First-principles data

Q: What does GFN1-xTB (tight binding) give for ordered InP0.5As0.5 (#115)?
A: The shear sound speed (polycrystalline) is 1.922 km s⁻¹ and the Debye temperature from elastic constants is 214.1 K.

Q: What does revM11 give for Mg2CrTaN4 (#10)?
A: The calculated band gap Eg is 6.50 eV.